crystal & space group & method & volume per atom [Å3/atom] \\
\hline
tetragonal La2N & I41/amd & PBEsol & 23.9 \\
tetragonal LiPbSeBr & P4/nmm & optB86b-vdW & 28.9 \\